Computed values

reaction Mo(PhEt)2* → Mo(cyclo[C(CHCH3)CHCHCHCHCH])(PhEt)* + H* on Mo(110) precovered with 1.1 PhEt per nm², 1.75 nm² cell, PhEt: ethylbenzene by harmonic transition-state theory on rev-vdW-DF2 (remark: this method missed its lab check on clean surfaces' barriers; may be too fast, as any rise to the separated fragments isn't counted) → log10(k_f/s⁻¹) at 200 °C 11.8, log10(k_f/s⁻¹) at 300 °C 12.0, log10(k_f/s⁻¹) at 400 °C 12.2
RP-phase Sr₄Ti₃O₁₀, (001) film clamped to the lattice of SrVO3, space group Cmce, the ideal Ruddlesden-Popper cell's axes a ≤ b, single domain at 0 K and fixed strain by DFT (LDA) (remark: the same calculation in r2SCAN+rVV10 missed its lab check) → isotropic average of the static dielectric tensor 65.8, out-of-plane static dielectric constant 45.0, static κ along the a axis 76.2, static permittivity in the b direction 76.2, c-axis static κ 45.0
the gas-phase reaction In(nPr)3 → In(nPr)2 + nPr by a collision-limit estimate on PBE0-D3(BJ) (remark: not checked against measurements) → maximum possible log10 k∞ at 200 °C, k∞ in s⁻¹ -5.1, maximum possible log10 k∞ at 300 °C, k∞ in s⁻¹ -0.5, maximum possible log10 k∞ at 400 °C, k∞ in s⁻¹ 2.7
polar orthorhombic Pca2_1 phase of HfO₂ with 12.5% of its cations replaced by Y plane by plane in adjacent planes normal to its a axis and 3.12% of its O sites vacant for charge compensation, Hf₂₈Y₄O₆₂ supercell, cell shape and volume relaxed to zero stress by hybrid DFT (HSE06) (remark: not checked against measurements) → a-axis lattice parameter 5.250 Å, unit-cell parameter b 5.088 Å, unit-cell dimension along the c axis 5.104 Å
sp²-bonded amorphous BN, reaction B-N + NH3 → B-NH2 + H-N of one molecule with one B-N bond, bond selected as typical, B–N distance 1.47 Å, first shell of 3 N for the attacked B and 3 B for the leaving N, B–N–B angles involving the bond 110°, 122° by PBE0-D3(BJ) on r2SCAN+rVV10 geometries (remark: the glass is a bond-switching model; the attacked bond doesn't fully break) → calculated zone-center band gap of the transition-state supercell 4.16 eV, calculated product-state energy gap of the cell at the Gamma point 3.82 eV
hydroxylated monoclinic HfO2(-111), with 2.3 terminal OH and 2.3 bridging OH per nm², C atom (bonded to H and 2 C) of intact adsorbed acetylacetone (enol), coverage 0.76 per nm² by PBEsol ΔSCF on r2SCAN+rVV10 geometries (remark: its lab check passed, but had no case like this; at best metastable, as a reacted form is lower; a bond of the surface opens) → C 1s core-electron binding energy (CEBE) from the adsorbate-free substrate's vacuum level on a scale anchored to one measured line 288.95 eV
amorphous Ga2O3, O atom (bonded to 4 Ga; 2.87 Å from the defect) at an O vacancy (charge 0; the missing O was bonded to 2 Ga; nearest metals Ga at 1.3 Å, Ga at 1.6 Å, Ga at 3.0 Å, Ga at 3.5 Å and Ga at 3.7 Å) by DFT (r2SCAN) (remark: not checked against measurements; a learned potential made the glass; includes a lasting rearrangement of the glass; with the core hole its sign may differ) → initial-state contribution to the O 1s binding energy shift from the average over O atoms in the defect-free film 0.14 eV, change in the atom's initial-state O 1s binding energy on introducing the defect -0.24 eV
Si–O hydrolysis (cluster: SiF₃-OSi(OH)F₂, model for: SiO₂, reagent and solvent: water), model with 3 extra explicit waters, reacting associatively in pure water by LC-ωPBE-D3(BJ)/SMD//B3LYP-D4 (remark: this method missed its lab check) → ΔG_RC relative to isolated reactants (T = 25 °C) 15.2 kJ mol⁻¹, ΔG of the first intermediate (adduct) vs. separated reactants at 25 °C -9.7 kJ mol⁻¹, Gibbs free energy of the second transition state (H transfer) relative to the separated reactants at 25 °C -6.5 kJ mol⁻¹, Gibbs free energy of the second intermediate (adduct) relative to the separated reactants at 25 °C -11.2 kJ mol⁻¹, relative Gibbs energy of TS3 (Si-O scission and H transfer, 25 °C, separated reactants = 0) 18.2 kJ mol⁻¹, ΔG(separated reactants → product complex) at 25 °C 4.0 kJ mol⁻¹
Cu native-oxide surrogate, Cu₂O(100) with 5.6 bridging OH per square nanometer, reaction Ru(tmm)(CO)3 → Ru(tmm)(CO)2* + CO (Ru(tmm)(CO)3 = tricarbonyl(trimethylenemethane)ruthenium) at a full inhibitor layer of aniline (bound by aniline + OH* → C6H6N* + H2O; 4.2 per nm²), less one molecule per cell,, surface cell area 1.43 nm² by optB88-vdW//r2SCAN+rVV10 (remark: not checked against measurements; from a constrained structure, not a true saddle) → transition-state level, with the zero of energy at the separated reactants 1.10 eV, activation barrier relative to the adsorbed state 1.94 eV, ΔE_TS = E_TS(with inhibitor) − E_TS(without inhibitor), best site on each surface 0.43 eV
reaction Hacac* → acac* + H* on Co/Si-terminated CoSi(100), Hacac: acetylacetone (enol), acac: acetylacetonate by r2SCAN+rVV10//rev-vdW-DF2 (remark: not checked against measurements; the slab's lower magnetic state isn't used) → Δ_rE for separately adsorbed species -0.40 eV
In-Ga-O in the amorphous phase (In:Ga at. ratio 3:1), Ga atom (bonded to 5 O; 3.66 Å from the defect) at an O vacancy (charge +2; the missing O was bonded to 3 In; nearest metals In at 2.3 Å, In at 2.4 Å, In at 2.5 Å, In at 2.8 Å and Ga at 3.7 Å) by HSE06 on r2SCAN geometries (remark: such values missed their lab check; a learned potential made the glass) → ⁷¹Ga C_Q 22.4 MHz
(0001) surface of wurtzite CoO bearing 5.7 bridging OH groups per square nanometre, representing cobalt native oxide, reaction RuCp2 → C10H9Ru* + H* (by C-H scission, and then H2O leaves to the gas, taking the surface's OH with it; RuCp2 = bis(cyclopentadienyl)ruthenium), surface cell area 1.40 nm² by r2SCAN+rVV10 (remark: this method missed its lab check on barriers; a higher saddle may lie on the way; an unconfirmed saddle) → activation barrier relative to the adsorbed state 0.77 eV, transition-state level, with the zero of energy at the separated reactants 0.00 eV